Calculated properties

SiH2Se (Cm, #8) was studied in r²SCAN+D4, where its net magnetic moment equals 0.00 μB per atom.
Within r²SCAN+rVV10, KCuSe (Cmcm) is found to have a net magnetic moment of 0.00 μB per atom.
Within r2SCAN, Zr2Pd3AgIn2 (R3m) is found to have a net magnetic moment of 0.00 μB per atom.
Within r2SCAN, Li5GaO4 (Pmmn, #59) is found to have a net magnetic moment of 0.00 μB per atom.
Within PBEsol, MgCd2Bi2 (C2/c, #15) is found to have a net magnetic moment of 0.00 μB per atom.
Within r2SCAN, K3Pd4F13 (I4/mmm, #139) is found to have a net magnetic moment of 0.00 μB per atom.
V2ReO6 (C2/m) was studied in r2SCAN, where its net magnetic moment equals 0.56 μB per atom.
Within r2SCAN, W11Mo2C13 (P-6m2, #187) is found to have a net magnetic moment of 0.00 μB per atom.
Within r2SCAN, Ru2MnSb (P4/mmm) is found to have a net magnetic moment of 0.00 μB per atom.
Within r²SCAN+rVV10, K3TiS4 (C2/m, #12) is found to have a net magnetic moment of 0.00 μB per atom.
CsAuF6 (R-3) was studied in r²SCAN+rVV10, where its net magnetic moment equals 0.00 μB per atom.
Within PBE, NaSb (P21/c) is found to have a net magnetic moment of 0.00 μB per atom.
Within r2SCAN, Hf9Ni11 (I4/m, #87) is found to have a net magnetic moment of 0.00 μB per atom.
Within r²SCAN+rVV10, NaGeBr3 (Cc, #9) is found to have a net magnetic moment of 0.00 μB per atom.
Within PBE, Sc2FeCo3P2 (Amm2, #38) is found to have a net magnetic moment of 0.00 μB per atom.
Within vdW-DF3-opt2, SrI2 (Pnma, #62) is found to have a net magnetic moment of 0.00 μB per atom.